## CaIn2As2O7 [R32], Ir substituting for As, 1 in 6
MS1 results
computed max. energy gap near EF: 1.507 eV
computed energy separation between the highest filled and lowest empty states: 1.507 eV

## Sc4C3 [I-43d], Au substituting for Sc, 1 in 16
PBEsol results
computed max. energy gap near EF: 0.246 eV
computed energy separation between the highest filled and lowest empty states: 0.000 eV

## HP2-silicon(IV) sulfide
HSE06 results
computed max. energy gap near EF: 3.923 eV
computed energy separation between the highest filled and lowest empty states: 3.923 eV

## CsCaHF2 [P4/mmm], Na_Ca center, substitution level 1/6
PBEsol results
remark: doubtful: the moment doesn't fit the electron count, so bands are partly filled on this k-mesh
computed max. energy gap near EF: 4.373 eV
computed energy separation between the highest filled and lowest empty states: 0.000 eV

## ordered GeS0.2Se0.6Te0.2 [R3m], Sn_Ge center (next to 3 S), substitution level 1/20
HSE06 results
computed max. energy gap near EF: 0.517 eV
computed energy separation between the highest filled and lowest empty states: 0.517 eV

## PdB11Si4 [P1], close pair
HSE06 results
computed max. energy gap near EF: 0.949 eV
computed energy separation between the highest filled and lowest empty states: 0.949 eV

## ordered W0.5Mo0.5S0.5Se1.5 [R3m]
optB86b-vdW results
computed max. energy gap near EF: 0.677 eV
computed energy separation between the highest filled and lowest empty states: 0.677 eV

## Be3ZnTe4 [P-43m]
r²SCAN+D3(BJ) results
computed max. energy gap near EF: 2.231 eV
computed energy separation between the highest filled and lowest empty states: 2.231 eV